DFT results

Crystal; Symmetry; Case; Method; Remark; Surface energy γ [J/m²]
S1 Sb2 Sc3; P-3m1; (11-20) slab, film 5.9 angstroms in thickness; HSE06; doubtful: it includes the strain energy of another functional's geometry; 1.04
Sb2 Sn1 Zn2; I4cm; (100) slab, film 12.5 angstroms in thickness; HSE06; doubtful: it includes the strain energy of another functional's geometry; 0.32
Al1 Sc2 Y1; P4mm; (110) slab, film 4.7 angstroms in thickness; LDA; doubtful: it includes the strain energy of another functional's geometry; 1.31
Al4 Co3 Cu1; P4/mmm; (110) slab, film 6.0 angstroms in thickness; r2SCAN+rVV10; -; 2.40